Within harmonic transition-state theory on r2SCAN+rVV10//rev-vdW-DF2, the reaction HF* + O* → OH* + F* on Co(0001) (remark: the same calculation in rev-vdW-DF2 missed its lab check on barriers; a lower minimum lies just before the saddle) is found to have a log10 of the forward rate constant in s⁻¹ at 200 °C, per site at unit coverages of 13.0, a log10 of the forward rate constant in s⁻¹ at 300 °C, per site at unit coverages of 13.1 and a log10 of the forward rate constant in s⁻¹ at 400 °C, per site at unit coverages of 13.1.
the decomposition of adsorbed CH2CHCH2 to adsorbed CH2CHCH and adsorbed H on silicon-terminated CoSi2(111) with 16.1 preadsorbed silicon atoms per square nanometer (surface cell area 1.12 nm²) was studied in harmonic transition-state theory on RPBE//rev-vdW-DF2, where its log10 of the forward rate coefficient in s⁻¹ at 200 °C equals 0.3, its log10 of the forward rate coefficient in s⁻¹ at 300 °C equals 2.7, its log10 of the forward rate coefficient in s⁻¹ at 400 °C equals 4.4 and its log10 of the reverse reaction rate per site in s⁻¹ at unit coverages and 300 °C equals 1.5.